DFT results

* spinel In$_{2}$O$_{4}$Zn (space group Fd$\bar{3}$m), self-trapped hole polaron: r2SCAN trapping energy 0.20 eV, level above valence band 0.83 eV, distortion energy 0.63 eV
* GeNb$_{2}$Te$_{4}$ (space group P2$_{1}$/c), excess electron self-trapped as a small polaron: r2SCAN+rVV10 (remark: no self-trapped carrier was found) trapping energy 0.00 eV